## CdZnSeTe in Pm, No. 6
Stillinger-Weber (force field) results
V/N: 28.0 A^3/atom

## ScBN2 in R3m, No. 160
GGA-PBE results
remark: without LO-TO splitting
highest-frequency Γ mode without LO–TO splitting: 987 cm^-1